Calculated properties

compound; space group; method; remark; E_f [eV atom⁻¹]
Ag3InSb2; I4/mmm; HSE06; -; 0.14
YHfAu₄; P4/mmm; rev-vdW-DF2; -; -0.75
inverse Heusler Mn₂NiSn; -; r2SCAN; not the ground state; -0.01
Lu₂SbTe; R3m; HSE06; -; -1.25
Ti₄GeC₂P; P-6m2; r2SCAN-L; -; -0.99
SiGe9; I-4m2; vdW-DF-cx; -; 0.01
NbZr₂CN₂; I4mm; r2SCAN+SOC; -; -1.42
IrNiGe₄; P4/mmm; MACE-MPA-0 (machine-learned potential); -; -0.20